[r2SCAN+rVV10] potassium arsenide (space group P63/mmc): elastic constant (C11) = 29.6 GPa, elastic constant (C12) = 13.4 GPa, elastic constant (C13) = 4.8 GPa, elastic constant (C33) = 34.5 GPa, elastic constant (C44) = 5.5 GPa
[r2SCAN] hafnium indium antimonide Hf6In5Sb (space group Cmmm): mean Bader basin volume (Hf) = 18.4 Å³, mean Bader basin volume (In) = 23.9 Å³, mean Bader basin volume (Sb) = 27.6 Å³
[HSE06] MnBa2TeO6 (space group Fm-3m): computed least direct gap = 2.32 eV, computed band gap with spin-orbit coupling = 2.33 eV
[r2SCAN+rVV10] K3Os(SO2)(CN)4·H2O (space group P-1), 189Os nuclear gamma resonance (NGR) spectrum: isomer shift against a source of ¹⁸⁹Ir (Os) = 0.30 mm/s
[r2SCAN+rVV10] rubidium mercury chloride RbHg3Cl7 (space group C2/m): hole density of states mass = 5.2 m_e, effective density of valence states at 300 K = 3e+20 per cm³, distance to the next valence band = 0.08 eV
[r2SCAN] Rh2LaGeP (space group P4/nmm): states at the Fermi level per eV per atom of its element (La 5d) = 0.58, states at the Fermi level per eV per atom of its element (La 4f) = 0.075, states at the Fermi level per eV per atom of its element (Rh 4d) = 0.65, states at the Fermi level per eV per atom of its element (Ge 4s) = 0.049, states at the Fermi level per eV per atom of its element (Ge 4p) = 0.28, states at the Fermi level per eV per atom of its element (P 3p) = 0.40
[r2SCAN shifted to the HSE06 gap] barium strontium vanadium oxide Ba2SrV2O8 (space group R3m): refractive index at long wavelengths = 1.96, electronic permittivity = 3.84, refractive index at 589 nm = 2.00, birefringence at long wavelengths = 0.022, birefringence at 589 nm = 0.024, Abbe number = 33
[r2SCAN] Pd8GeTe2 (space group C2/m): permittivity at 633 nm (ε1) = -3.3, permittivity at 633 nm (ε2) = 19
[r2SCAN] intermetallic Ta2VAu2 (space group I4/mmm): absorption of a small sphere in water (400 to 700 nm) = 10 μm²/μm³, absorption of a small sphere in water (700 to 1350 nm) = 4.4 μm²/μm³
[r2SCAN] intermetallic Cu6Al5 (space group Cmmm): wavelength (dip in reflectance) = 700 nm, reflectance (dip in reflectance) = 59 %
[r2SCAN+rVV10] potassium cerium neptunium telluride K3CeNp2Te6 (space group C2/m): electron effective mass = 31.00 electron masses
[r2SCAN] calcium titanium oxide CaTi5O11 (space group Pnma): field gradient Vzz (Ca) = -2.31 ×10²¹ V/m², field gradient's asymmetry (Ca) = 0.27, quadrupole coupling size (Ca) = 2.27 MHz, highest NQR line (Ca) = 0.484 MHz
[r2SCAN] SrAlO4B (space group Pccn): nearest neighbours (B–O) = 1.36 Å, nearest neighbours (Al–O) = 1.75 Å, nearest neighbours (Sr–O) = 2.48 Å
[r2SCAN] Fe3Sb (space group Fm-3m): absorption of a small sphere in water (400 to 700 nm) = 16 μm²/μm³, absorption of a small sphere in water (700 to 1350 nm) = 6.2 μm²/μm³
[r2SCAN] Ca(SH)2 (space group P-3m1): r2SCAN gap without the coupling = 3.78 eV
[r2SCAN] intermetallic Sc2HfCo9 (space group R-3m): nearest neighbours (Co–Co) = 2.39 Å, nearest neighbours (Hf–Co) = 2.77 Å, nearest neighbours (Sc–Co) = 2.78 Å